DFT results

When a defect pair of a C vacancy and substitutional vanadium on the Si site in 4H-silicon carbide (4H polytype, charge 0, spin 1/2, on the hexagonal site of C and the hexagonal site of Si, about Cs symmetry, nucleus: Si with 3 C at 1.86 to 1.90 Å, 2.79 Å from the atom with the most spin, mean of 2 alike) is calculated with DD-PBE0 on HSE06 geometries (remark: the isotropic part lacks core polarization), the ²⁹Si isotropic hyperfine coupling constant is 14.5 MHz and the silicon-29 dipolar hyperfine coupling constant (A∥ − A$_{iso}$)/2 is -3.12 MHz.
When the Li–Zn complex (Li$_\text{i}$–Zn$_\text{Si}$) in diamond cubic silicon (charge 0, spin 1/2, about C1 symmetry, nucleus: Si with 4 Si at 2.35 to 2.36 Å, 3.81 Å from the atom with the most spin) is calculated with r2SCAN on HSE06 geometries (remark: probably depends on the cell's size; the isotropic part lacks core polarization), the ²⁹Si isotropic hyperfine coupling constant is -8.20 MHz and the silicon-29 dipolar hyperfine coupling constant (A∥ − A$_{iso}$)/2 is -3.10 MHz.
We ran HSE06 on the S–As complex (S$_\text{O}$–As$_\text{Si}$) in quartz (silica) (space group P3$_{2}$21, #154) (charge 0, spin 1/2, about C1 symmetry, nucleus: Si with 4 O at 1.61 to 1.62 Å, 3.96 Å from the atom with the most spin) (remark: the isotropic part lacks core polarization) and found that its ²⁹Si isotropic hyperfine coupling constant is -11.6 MHz and its silicon-29 dipolar hyperfine coupling constant (A∥ − A$_{iso}$)/2 is -0.79 MHz.
When B on Si's site next to interstitial H in HfSiO4 (space group I41/amd) (charge -1, spin 1/2, about C1 symmetry, nucleus: Si with 4 O at 1.65 to 1.69 Å, 2.49 Å from the atom with the most spin) is calculated with PBEsol on HSE06 geometries (remark: this charge is never the stable one; the isotropic part lacks core polarization), the ²⁹Si isotropic hyperfine coupling constant is -113 MHz and the silicon-29 dipolar hyperfine coupling constant (A∥ − A$_{iso}$)/2 is -14.4 MHz.